crystal & symmetry & functional & remark & excess enthalpy over a mechanical mixture of I41/a CaMoO4 and I41/a ZnMoO4 [meV/atom] \\
\hline
CaZnMo2O8 & I-4 & HSE06 & doubtful: it includes the strain energy of another functional's geometry & 32.30 \\